DFT results

| compound | space group | case | method | remark | result |
|---|---|---|---|---|---|
| Mo₃Al | Pm3̄n, cubic | bound Cl–vacancy pair, with the vacancy on the Mo site,, chlorine with 3 Al and 6 Mo in its coordination shell | PBEsol on rescaled r2SCAN geometries | not checked against measurements | ZPE-uncorrected E_bind(Cl_i–vacancy) with attraction taken as positive 5.88 eV; vacancy trap binding energy for the chlorine interstitial (attraction positive, r2SCAN ZPVE included) 5.91 eV |
| Ta₂N | P3̄1m, trigonal | bound Cl–vacancy pair, with the vacancy on the Ta site,, chlorine with 5 Ta and 4 N in its coordination shell | r2SCAN+rVV10 on rescaled r2SCAN geometries | not checked against measurements; the lowest interstitial has a host atom off its site, which may take a high barrier to reach | ZPE-uncorrected E_bind(Cl_i–vacancy) with attraction taken as positive 4.88 eV; vacancy trap binding energy for the chlorine interstitial (attraction positive, r2SCAN ZPVE included) 4.90 eV |
| IrAl | Pm3̄m, cubic | bound Cl–vacancy pair, with the vacancy on the Ir site,, chlorine with 8 Al and 1 Ir in its coordination shell | RPBE on rescaled r2SCAN geometries | not checked against measurements; the real crystal is probably full of vacancies, unlike this ideal one; the small cell strains the interstitial, raising its energy | ZPE-uncorrected E_bind(Cl_i–vacancy) with attraction taken as positive 4.22 eV; vacancy trap binding energy for the chlorine interstitial (attraction positive, r2SCAN ZPVE included) 4.27 eV |
| OsAl | Pm3̄m, cubic | bound Cl–vacancy pair, with the vacancy on the Al site,, Cl coordinated by 4 Al and 3 Os, one Os displaced from its lattice site onto the Al sublattice | RPBE on rescaled r2SCAN geometries | not checked against measurements; the lone vacancy reconstructs, with one Os atom moved from its own site to a site of Al | ZPE-uncorrected E_bind(Cl_i–vacancy) with attraction taken as positive 4.35 eV; vacancy trap binding energy for the chlorine interstitial (attraction positive, r2SCAN ZPVE included) 4.38 eV |
| AuAl₂ | Fm3̄m, cubic | bound Cl–vacancy pair, with the vacancy on the Au site,, Cl in 8-fold Al coordination | r2SCAN+rVV10 on rescaled r2SCAN geometries | not checked against measurements | ZPE-uncorrected E_bind(Cl_i–vacancy) with attraction taken as positive 2.87 eV |
| RuAl | Pm-3m | Cl trapped at a vacancy of Ru, Cl next to 8 Al and 3 Ru | PBEsol on rescaled r2SCAN geometries | not checked against measurements | ZPE-uncorrected E_bind(Cl_i–vacancy) with attraction taken as positive 3.54 eV; vacancy trap binding energy for the chlorine interstitial (attraction positive, r2SCAN ZPVE included) 3.59 eV |